Simulation summary

1. YPtAu$_2$ (I-4m2), neutral Au vacancy (site 2 of 2), pure-element reservoirs, 36-atom supercell: SOGGA (remark: doubtful: it includes the strain energy of another functional's geometry) E$_{form}$ 1.6 eV
2. Mg3Ga2GeO8 (Cm), neutral O vacancy (site 8 of 8), 28-atom cell, from the pure elements: r²SCAN+D3(BJ)-ATM E$_{form}$ 6.4 eV
3. K$_3$Au$_3$As$_2$ (R-3m), neutral K on the Au site, pure-element reservoirs, 32-atom supercell: DFT (LDA) (remark: doubtful: it includes the strain energy of another functional's geometry) E$_{form}$ 0.5 eV
4. Pt3Pd2Zn4 (P-3m1), neutral Zn vacancy (next to 3 Pd, 4 Pt and 1 Zn), 36-atom cell, from the pure elements: hybrid DFT (HSE06) (remark: doubtful: it includes the strain energy of another functional's geometry) E$_{form}$ 2.1 eV